First-principles data

Calculations on the interface of β-Ga2O3 with β-AlGaO3, strained to β-Al0.25Ga1.75O3 (010) with a dielectric-dependent hybrid + SOC yield a conduction band offset of the second layer with respect to the first layer of 1.079 eV, a calculated band gap of the first layer of 5.107 eV and a calculated band gap of the second layer of 6.194 eV.

Calculations on the crystalline TaWN2/amorphous Al2O3 interface, with 2 O/nm² at the interface with r2SCAN with HSE06 band edges (remark: a learned potential made the glass; doubtful) yield a hole Schottky barrier of 2.789 eV.

With r2SCAN+rVV10 with HSE06 band edges, we obtain for the AlB2-type ThNi2 (10-11)/hexagonal GaN (10-10) interface (remark: this method failed a lab check: a barrier's change between two metals on one substrate) an electron Schottky barrier of 1.07 eV and a hole Schottky barrier of 2.13 eV.

Calculations on I-4 Zr3Te(100) on P6/mmm YSi2(10-10) with r2SCAN+rVV10 yield a work of interfacial separation of 2.99 J m⁻², a shortest distance across the interface of 2.68 Å and a Φ(film) − Φ(substrate) of -1.33 eV.

With dielectric-dependent PBE0, we obtain for GaN covered by amorphous Al2Ti2O7 (remark: a learned potential made the glass) a calculated forbidden gap width of the dielectric of 5.569 eV.

With r2SCAN with HSE06 band edges, we obtain for a film of YH2 on β-Ga2O3 (100) (remark: this method failed its lab check) an electron Schottky barrier of -0.04 eV and a hole Schottky barrier of 4.23 eV.

Calculations on the orthorhombic V3B4 (001)/rhombohedral CaPdF6 (01-12) interface with r2SCAN+rVV10 with HSE06 band edges (remark: this method failed a lab check: a barrier's change between two metals on one substrate) yield an electron Schottky barrier of 0.87 eV and a hole Schottky barrier of 3.56 eV.

Calculations on amorphous Hf0.7Ga0.3O1.85 on GaN with r2SCAN (remark: a learned potential made the glass) yield an insulator density of 7.637 g/cm^3 and a relative permittivity of the insulating film at optical frequencies of 3.803.